First-principles data

At the DFT-PBEsol level, Ba$_{2}$SnPbO$_{6}$ (C2/m, no. 12) (under uniaxial strain of -1% in the [100] direction) shows a computed band gap of 0.5 eV.